{"formula": "SiO2(101) (α-cristobalite, 4.9 single silanols/nm²)", "case": "band of the O-H stretch of weakly hydrogen-bonded OH bonded to Si (one mode per cell) at the reacting site after the step O-H* + SiH2I2 → O-SiH2I* + HI, cell area 1.6 nm²", "xc": "r2SCAN+rVV10", "remark": "such values missed their lab check in r2SCAN+rVV10; the product may have lower forms; rough for a hydrogen-bonded group", "0→1 transition wavenumber (Morse oscillator estimate) [cm-1]": 3490}
{"formula": "β-Si3N4(0001) with 6.0 NH2 and 6.0 NH per nm²", "case": "band of the N-H stretch of hydrogen-bonded NH2 bonded to Hf and Si (one mode per cell) at the reacting site before the step N-HfCl3* + N2H4 → N-HfCl2(NHNH2)* + HCl (earlier: HfCl4 binds at N-H and loses Cl as HCl), 1.5 nm² cell", "xc": "r2SCAN+rVV10", "remark": "such values missed their lab check in r2SCAN+rVV10; rough for a hydrogen-bonded group", "0→1 transition wavenumber (Morse oscillator estimate) [cm-1]": 3144}